Calculated properties

compound & space group & system & theory & remark & result \\
\hline
ordered Mg0.25Zn0.75Se & P-43m & Sb atom occupying a Mg lattice site (Sb_Mg), alloy with an ordered atomic arrangement & r2SCAN with HSE06 band edges & a charge may not be stable; an unsure finite-size correction; the host's gap may be too narrow & (3+/2+) triple donor level above the valence band 0.05 eV; (3+/2+) triple donor level below the conduction band 2.59 eV \\
wurtzite gallium mononitride & - & Fe–B defect pair (Fe_Ga–B_Ga), spin magnetic moments of 4 and 5 μB in charge states +1 and 0, respectively & r2SCAN meta-GGA & may be a broken-symmetry spin state; such values missed their lab check & accepting-mode phonon energy ħΩ for charge state +1, along the +1/0 configuration coordinate 31 meV; E_rel (q = 0, from the q = +1 geometry) 1.08 eV; HR factor, q = 0, starting at the q = +1 geometry 18; accepting-mode phonon energy ħΩ for charge state 0, along the +1/0 configuration coordinate 58 meV; emission bandwidth at 0 K for electron capture by a center of charge +1 0.34 eV \\